First-principles data

| Formula | Case | Functional | Remark | Thermodynamically stable charge state across the entire band gap of Si [e] |
|---|---|---|---|---|
| O dangling bond (backed by one Si) with F in place of the O near the interface of SiO2 on Si(110) | at a depth of 5.8 Å in amorphous SiO₂ from interface 1 | r²SCAN | one site in one model; shallow levels aren't counted | 0.00 |